Computed values

With DFT (r2SCAN), we obtain for Ti2In(11-20) surface [P63/mmc] (7.0 Å film) a surface formation energy of 1.69 J m-2.
Calculations on CdSbO2Cl(110) surface [P21/m] (9.9 Å film) with r²SCAN+rVV10 yield a surface formation energy of 0.57 J m-2.
Calculations on ordered Sn0.4Ge0.6Se0.2Te0.8(11-20) surface [R3m] (6.4 Å film) with MACE-MPA-0 (machine-learned potential) yield a surface formation energy of 0.32 J m-2.
Calculations on ordered In0.6Ga0.4P0.8Sb0.2(11-20) surface [R3m] (4.1 Å film) with DFT (PBEsol) yield a surface formation energy of 0.45 J m-2.
With DFT-LDA, we obtain for the (100) surface of KTlS [P21/m] (22.2 Å film) (remark: doubtful: it includes the strain energy of another functional's geometry) a surface formation energy of 0.25 J m-2.
Calculations on Sm2CN2O2(11-20) surface [P-3m1] (9.5 Å film) with MACE-MPA-0 (machine-learned potential) yield a surface formation energy of 0.97 J m-2.
With r²SCAN+rVV10, we obtain for Pt2Ni(001) surface [I41/amd] (5.7 Å film) a surface formation energy of 2.76 J m-2.
With DFT (r2SCAN), we obtain for the (110) surface of Hf2ZrC3 [I4/mmm] (9.3 Å film) a surface formation energy of 1.84 J m-2.
With hybrid DFT (HSE06), we obtain for AuCu3Sn2Bi2(11-20) surface [P3m1] (6.4 Å film) (remark: doubtful: it includes the strain energy of another functional's geometry) a surface formation energy of 0.67 J m-2.
Calculations on Pt4Cu3(100) surface [I4/mmm] (5.4 Å film) with DFT (r2SCAN) yield a surface formation energy of 1.81 J m-2.
With r²SCAN+SOC, we obtain for Cs2HgF6(110) surface [Fm-3m] (12.8 Å film) (remark: doubtful: it includes the strain energy of another functional's geometry) a surface formation energy of 0.13 J m-2.
With DFT (r2SCAN), we obtain for the (100) surface of Zr3TiN4 [I4/mmm] (6.7 Å film) a surface formation energy of 1.50 J m-2.